{"formula": "O vacancy with added 2 H near the interface of Si4O5N2 on Si(001)", "case": "a-Si4O5N2 side of interface 1, d = 0.3 Å", "xc": "HSE06", "remark": "one site in one model; not checked against measurements", "binding energy (positive if bound) relative to 2 separate atoms of interstitial H 4.3 Å into the amorphous Si4O5N2 (Fermi level at the VBM of Si) [eV]": 1.81, "binding energy (positive if bound) relative to 2 separate atoms of interstitial H 4.3 Å into the amorphous Si4O5N2 (Fermi level at mid-gap of Si) [eV]": 2.94, "binding energy (positive if bound) relative to 2 separate atoms of interstitial H 4.3 Å into the amorphous Si4O5N2 (Fermi level at the CBM of Si) [eV]": 2.18}